First-principles data

orthorhombic AlNbO4 (Pbcn) by r²SCAN+D3(BJ)-ATM → minimum optical phonon frequency ω_min at the Γ point (imaginary modes negative) 93.40 cm^-1, direction-averaged optical dielectric constant 5.015, polarization-averaged long-wavelength refractive index 2.239
monoclinic Co2CuAl3 (C2/m) by EAM (force field) (remark: doubtful: it relaxed to a cell whose proportions differ from the given one's by over 8%) → minimum optical phonon frequency ω_min at the Γ point (imaginary modes negative) 87.92 cm^-1